formula	space group	case	method	result
GaSiO3	P-31m	-	DD-RSH-CAM with spin-orbit coupling	calculated band gap 7.1 eV
Y15AlZr16O56	R-3m	-	hybrid DFT (HSE06)	calculated SOC-corrected band gap 4.23 eV
TiGeO4	Cmmm	-	DFT (r2SCAN)	mass density 5.15 g/cm³; E_hull (compound itself excluded from the hull) 14 meV atom⁻¹; energy of cohesion 5.85 eV atom⁻¹
HfZr	P-6m2	(10-10) surface	DFT (r2SCAN)	surface energy 1.9 J/m²